Simulation summary

## Cs2VPbCl6 (space group Fm-3m, cubic), keeping the Cs2VPbBr6 lattice
PET-OMat-S (machine-learned potential) results
lowest q = 0 optical phonon frequency ν_opt (minus sign if imaginary): -25.75 1/cm

## B6N5P (space group R3, rhombohedral), -3.6% (0001) biaxial strain
DFT-PBEsol results
lowest q = 0 optical phonon frequency ν_opt (minus sign if imaginary): 379.0 1/cm
mean high-frequency relative permittivity: 5.703
long-wavelength refractive index n∞ averaged over polarisation directions: 2.388
Δn (ne − no): 0.104

## MnFe3 (space group Pm-3m, cubic), +0.5% (001) biaxial strain
DFT-PBE results
remark: doubtful
lowest q = 0 optical phonon frequency ν_opt (minus sign if imaginary): 147.3 1/cm

## t-Te
DFT-r2SCAN results
lowest q = 0 optical phonon frequency ν_opt (minus sign if imaginary): 82.33 1/cm

## NaLiTa2O6 (space group R32, rhombohedral)
DFT-PBE results
lowest q = 0 optical phonon frequency ν_opt (minus sign if imaginary): -139.3 1/cm

## CoNi2Pd (space group I-4m2)
EAM (force field) results
lowest q = 0 optical phonon frequency ν_opt (minus sign if imaginary): 161.0 1/cm

## AgAl3 (space group P4/mmm, tetragonal), keeping the CuAl3 lattice
PET-OMat-S (machine-learned potential) results
lowest q = 0 optical phonon frequency ν_opt (minus sign if imaginary): 106.0 1/cm

## GaAlO3 (space group R32, rhombohedral), under biaxial strain of +1.5% in the (0001) plane, other dimensions fixed
DFT-PBEsol results
lowest q = 0 optical phonon frequency ν_opt (minus sign if imaginary): 178.8 1/cm
mean high-frequency relative permittivity: 3.858
long-wavelength refractive index n∞ averaged over polarisation directions: 1.964
Δn (ne − no): -0.036

## Nb5MoN6 (space group Amm2, orthorhombic)
PET-OMAD-S (machine-learned potential) results
lowest q = 0 optical phonon frequency ν_opt (minus sign if imaginary): 159.0 1/cm

## HgZn2S2Se (space group P3m1, trigonal)
PET-OMat-S (machine-learned potential) results
lowest q = 0 optical phonon frequency ν_opt (minus sign if imaginary): 34.11 1/cm

## PdP2 (space group C2/c, monoclinic), +1% (001) biaxial strain
PET-OMat-S (machine-learned potential) results
lowest q = 0 optical phonon frequency ν_opt (minus sign if imaginary): 127.0 1/cm

## AuInCl4 (space group C2/m)
PET-OMAD-S+D3(BJ) (machine-learned potential) results
lowest q = 0 optical phonon frequency ν_opt (minus sign if imaginary): -113.4 1/cm